First-principles data

- trigonal TiCuAl₃ in P3m1: DFT-HSE06 lowest zone-center optical phonon frequency (negative if imaginary) 133.1 cm^-1
- ZnNi2Sb in Fm-3m, on the lattice of MgNi2Sb: LDA (VWN) net magnetization 0.00 μB/atom
- Al2SnSe in I-42d: r²SCAN+D3(BJ) lowest zone-center optical phonon frequency (negative if imaginary) 69.79 cm^-1, mean electronic dielectric constant ε_∞ 11.06, long-wavelength refractive index n_∞ averaged over polarisation directions 3.326
- monoclinic Ba₂SrZnS₄ in P2/m: GW (G0W0@r²SCAN) calculated direct band gap 2.939 eV
- cubic YPdCu₂ in Fm-3m: DFT-PBEsol DOS within ~0.4 eV of E_F 0.534 states/eV per atom, highest Gamma-point phonon wavenumber of the calculated cell 197.5 cm^-1
- trigonal ordered In₀.₂₅Al₀.₇₅P in P3m1, +4.5% shear deformation between [0001] and [1-100]: DFT-PBEsol low-frequency dielectric constant 11.3
- Ba3Mg3SbAs2H3 in R3: DFT-r2SCAN hole effective mass (harmonic mean over directions) 0.612 m₀, highest Gamma-point phonon wavenumber of the calculated cell 1028 cm^-1, BaMgAsH–BaMgSbH mixing energy (P3m1 endmembers as reference) 3.251 meV per atom
- tetragonal V₈Rh in I4/mmm: PET-OMat-S (machine-learned potential) incompressibility 188 GPa
- tetragonal Ni₅BiTe₂ in I4/mmm: SG4 DOS within ~0.2 eV of E_F 0.740 states/eV per atom
- orthorhombic InGa₃P₃As in Amm2, +1% strain applied along the [001] axis: PBEsol+D3+SOC calculated E_g 0.75 eV
- trigonal Cd₃Zn₃S₂Te₄ in P3m1, +2.25% shear deformation between [1-100] and [0001]: DFT-r2SCAN strain energy 0.674 meV per atom, shear stress σ_s 0.338 GPa
- hexagonal KBrF₂ in P6₃/mmc: DFT (LDA) (remark: without LO-TO splitting) maximum zone-center phonon frequency (no LO-TO splitting) 532 cm^-1
- tetragonal YZr₂Rh₃ in P4/mmm: PET-OMat-S (machine-learned potential) mean atomic volume 18.8 Å³/atom
- rhombohedral SnSiO₃ in R-3: GW (G0W0@HSE06) calculated direct band gap 5.035 eV
- monoclinic Au₂SiS₃ in Cc: GW (G0W0@r²SCAN) calculated direct band gap 2.779 eV
- tetragonal CrAl₃ in I4/mmm: DFT-r2SCAN net magnetization 0.00 μB/atom